Calculated properties

r2SCAN predicts that Sc7Ag2Te2 [Imm2] has a n(Sc 3d) per atom summed over filled states of 1.9, a centre of gravity of the occupied Sc 3d states with respect to the Fermi energy of -1.46 eV, a n(Ag 4d) per atom summed over filled states of 9.7, a centre of gravity of the occupied Ag 4d states with respect to the Fermi energy of -5.56 eV, a n(Te 5s) per atom summed over filled states of 1.7 and a centre of gravity of the occupied Te 5s states with respect to the Fermi energy of -12.71 eV.
r2SCAN predicts that Ca2MgBiN [P4/mmm] has a distance between the nearest magnesium and nitrogen atoms of 2.18 angstrom, a distance between the nearest calcium and nitrogen atoms of 2.47 angstrom and a distance between the nearest calcium and bismuth atoms of 3.29 angstrom.
r2SCAN gives Ca2ZrPt3Si4 [P-4m2] a DOS at the Fermi level of 0.34 per eV per atom.
r²SCAN+rVV10 gives (H3O)BF4 [P-1] an energy separation between the two highest valence bands of 0.01 eV.
r2SCAN predicts that eta-AuSn4 [Ccce] has a N(E_F) including spin-orbit coupling of 0.43 per eV per atom.
r²SCAN+U+rVV10 predicts that Mn3CrO8 [R-3m] has a m_e* (∥ ab) of 4.5 mₑ and an electron effective mass m_e* along the c direction of 3.6 mₑ.
r²SCAN+rVV10 gives Rb2CdZn2S4 [C2/m] an E_hull of 15 meV/atom, a cohesive energy of the solid of 3.18 eV atom⁻¹ and a ρ of 4.19 g/cm3.
r2SCAN gives MnP-type ZrTe an unscreened plasma energy of the conduction electrons of 2.01 eV, an unscreened plasma energy (minimum over polarisation directions) of 1.66 eV, a lowest-energy plasmon of 17.81 eV, an α_s (opaque sample) of 54 %, a VLT (10 nm film) of 33 % and a hyperbolic window width of 0.00 eV.